{"compound": "hydroxylated α-Al2O3(0001), with 5.1 terminal OH and 5.1 bridging OH per nm²", "system": "recoil ejection of OH from the surface, kick along the outward normal to the group OH as a whole, which has 1 O-Al bond to the surface and whose O lies 0.61 Å below the highest atom, 1.37 nm² cell at 0 K, one trajectory after a recoil of 6.835 eV", "method": "r2SCAN molecular dynamics", "maximum restoring force on OH [eV/Å]": 4.29, "Δz(OH) at peak force [Å]": 0.53, "OH exit angle relative to the normal as it clears the surface [deg]": 1, "parallel kinetic energy E_∥ of OH on clearing the surface [eV]": 0.00, "rotation-vibration kinetic energy of the OH fragment as it breaks free of the surface [eV]": 0.01, "substrate kinetic energy as OH escapes from the surface [eV]": 0.28}